La<sub>2</sub>Pd<sub>3</sub>ZnSi<sub>4</sub> (P-4m2)
functional: r²SCAN
elastic stiffness constant C<sub>11</sub>: 204 GPa
elastic stiffness constant C<sub>12</sub>: 62.0 GPa
elastic stiffness constant C<sub>13</sub>: 93.1 GPa
elastic stiffness constant C<sub>33</sub>: 182 GPa
elastic stiffness constant C<sub>44</sub>: 71.6 GPa
elastic stiffness constant C<sub>66</sub>: 41.4 GPa

CaBe2Ge2-type YIr<sub>2</sub>Si<sub>2</sub>
functional: r²SCAN
number of electrons in occupied 4d states per Y atom: 2.1
band center ε_4d − E<sub>F</sub> of occupied Y states: -2.98 eV
number of electrons in occupied 5d states per Ir atom: 8.1
band center ε_5d − E<sub>F</sub> of occupied Ir states: -3.51 eV
number of electrons in occupied 3p states per Si atom: 2.8
band center ε_3p − E<sub>F</sub> of occupied Si states: -4.34 eV

Ce<sub>3</sub>BeCrS<sub>7</sub> (P6<sub>3</sub>)
functional: r²SCAN
volume: 21.8 Å3/atom

IrPdPt (C2/m)
functional: r²SCAN
DOS(E<sub>F</sub>): 1.19 per eV per atom